Simulation summary

| formula | symmetry | system | method | remark | formation enthalpy [eV] |
|---|---|---|---|---|---|
| ZrAuGa | P3m1 | neutral Au-on-Zr antisite, 54-atom cell, from the pure elements | r2SCAN+SOC | doubtful: it includes the strain energy of another functional's geometry | 2.70 |
| trigonal yttrium aluminum nitride (Y$_9$Al$_3$N$_2$) | P$\bar{3}$m1, #164 | neutral N$_{\mathrm{i}}$ defect, 28-atom cell, chemical potentials of the pure elements | r2SCAN+SOC | doubtful: it includes the strain energy of another functional's geometry | -4.98 |
| monoclinic ordered Y$_2$Se$_{2.5}$Te$_{0.5}$ | C2/m, #12 | neutral F$_{\mathrm{i}}$ defect, 30-atom cell, chemical potentials of the pure elements | r²SCAN | - | -2.46 |
| tetragonal Ti$_2$CoAl$_2$ intermetallic | I4mm, #107 | neutral Vac$_{\mathrm{Al}}$ defect (4-fold site), 25-atom cell, chemical potentials of the pure elements | PET-OMat-S (machine-learned potential) | - | 2.89 |